## amorphous indium gallium zinc oxide with an atomic ratio of In:Ga:Zn = 1:4:1, O atom (bonded to 1 In, 2 Ga and 1 Zn; 3.62 Å from the defect) at an O vacancy holding one H (charge +1; as H on metal; the missing O was bonded to 2 Ga and 1 Zn; nearest metals Ga at 1.7 Å, Ga at 2.2 Å, Zn at 2.7 Å, Ga at 2.9 Å and Ga at 3.5 Å)
DFT-r2SCAN results
remark: not checked against measurements; a learned potential made the glass; without the cell's charged background, about 0.2 eV higher per unit of positive charge; with the core hole its sign may differ
initial-state O 1s core-level shift (CLS) from the mean O binding energy in the defect-free film: 0.49 eV
initial-state O 1s core-level binding energy shift relative to the same atom in the defect-free structure: 0.40 eV

## O interstitial near the amorphous ZrO2/amorphous Al2O3 interface, 0.2 Å into the amorphous Al2O3 from interface 2, bonded to 1 Al + 1 O + 2 Zr at charge 0, bonded to 2 Al + 1 Zr at charge -2, Fermi level at the VBM of amorphous ZrO2, against O2 molecules
HISS results
remark: one site in one model; the defect moves or rebonds away from this site; not converged with the cell's size; its depth differs with its charge; not checked against measurements
defect formation energy in charge state -2: 5.72 eV

## bulk PbF2 (Fm-3m), etch reaction PbF2(s) + HI(g) → PbFI(g) + HF(g)
ωB97M-V//r²SCAN+rVV10 results
remark: only r2SCAN+rVV10 has a lab check's verdict
ΔE_overall per atom removed: 1.90 eV

## O on N's site with added H near the interface of Si3N4 on the polar faces of GaN, 1.4 Å into the GaN from interface 1, the Ga face, (0001), of GaN against Si3N4
DFT-r2SCAN results
remark: one site in one model; its depth differs with its charge; not checked against measurements
binding energy relative to an isolated H atom (positive if bound) with the Fermi level at the valence band maximum of GaN: 3.90 eV
binding energy relative to an isolated H atom with the Fermi level at midgap of GaN (positive = bound): 2.72 eV

## parallel bilayer WSi2N4, AbBcBbA BcCaCcB → AbBcBbA CaAbAaC sliding, at -4% biaxial strain, sites lettered from the bottom, anions in capitals
optB86b-vdW results
remark: the same calculation in r2SCAN+rVV10 missed its lab check
shear domain wall width (Frenkel-Kontorova model): 8.68 nm

## gas-phase ligand exchange Ir(Me-amd)(CO)2 + AlH3 → IrH(CO)2 + AlH2(Me-amd), Me-amd: N,N'-dimethylacetamidinate
PW6B95-D3(BJ) on a saddle from the learned potential OrbMol-v2 results
remark: not checked against measurements; DFT didn't confirm this saddle
ΔEel(separated reactants → TS) for step 2 of 2 on the singlet potential energy surface: -220.7 kJ mol⁻¹

## rhombohedral bismuth telluride (R-3m), Sr_{Bi}, with the pure elements as reservoirs
DFT-HSE06 results
remark: not checked against measurements
formation energy for EF in the middle of the band gap: -2.79 eV
lowest-formation-energy charge state at midgap: -1 e
energy of formation for net charge -1 with the electron chemical potential at the VBM: -2.36 eV

## aluminum nitride (AlN), Re_{Al}, net spin 1 μB at charge +1 and 0 μB at charge 0
DD-r²SCAN results
mass-weighted atomic displacement between the relaxed +1 and 0 charge states: 1.95 amu^½ Å
max. atomic displacement, +1/0: 0.13 angstrom

## RuOF4* → RuOF3* + F* on Ru(0001) precovered with 23.6 B/nm², 1.02 nm² cell
optB88-vdW//rev-vdW-DF2 results
remark: the same calculation in rev-vdW-DF2 missed its lab check on clean surfaces' barriers; the layer has a lower arrangement that the search missed; the search may have missed a lower arrangement of the layer; it binds differently on the clean surface
change in apparent activation energy relative to the clean surface, both measured from the gas phase: -0.22 eV

## the reactant complex of the gas-phase oxidative addition Ru(CO)3 + PH3 → RuH(PH2)(CO)3, singlet
PBE0-D3(BJ)//ωB97X-D3(BJ) results
remark: not checked against measurements
relative enthalpy at 298 K (vs. separated reactants): -163.2 kJ mol⁻¹

## a-InGaZnO4 (cooling rate 3 K/ps), In atom (bonded to 5 O; 3.70 Å from the defect) at an O vacancy holding one H (charge +1; as H on metal; the missing O was bonded to 2 In and 2 Zn; nearest metals Zn at 1.9 Å, In at 2.0 Å, Zn at 2.3 Å, In at 2.4 Å and Ga at 3.4 Å)
DFT-r2SCAN results
remark: not checked against measurements; a learned potential made the glass; without the cell's charged background, about 0.2 eV higher per unit of positive charge; with the core hole its sign may differ
initial-state In 1s core-level shift (CLS) from the mean In binding energy in the defect-free film: -0.12 eV
initial-state In 1s core-level binding energy shift relative to the same atom in the defect-free structure: 0.09 eV

## alpha-cristobalite SiO2 (101) surface carrying 4.9 × 10¹⁴ single silanols/cm², band of the O-H stretch of weakly hydrogen-bonded OH bonded to Si (4 modes per cell) at the reacting site before the step O-MoOCl3* + H → O-MoOCl2* + HCl (earlier: MoOCl4 binds at O-H and loses Cl as HCl), 1.6 nm² cell
rev-vdW-DF2 results
remark: such values missed their lab check in r2SCAN+rVV10
intensity-weighted mean harmonic frequency: 3620 1/cm